DFT-PBE run on NbW2Mo in Imm2, +1.8% shear strain between [001] and [100] finished: density of states within about 0.2 eV of the Fermi energy = 0.428 states/eV per atom, E(ε) − E(0) = 1.800 meV atom⁻¹, shear component of the stress tensor = 1.889 GPa